Calculated properties

ICl (Cmcm) | DFT (r2SCAN) | calculated band gap: 2.0 eV